[r2SCAN+rVV10] α-cristobalite SiO2(101) slab terminated by 4.9 single Si–OH groups per nm² of surface, etch step (*O)SiF(CH3)2 + HF(g) + NH3(g) → *OH + NH3(g) + SiF2(CH3)2(g) (HF breaking the last Si-O back bond, with NH3 as the proton's relay), 1.63 nm² cell: r(O–H) (newly formed bond, product) = 0.96 Å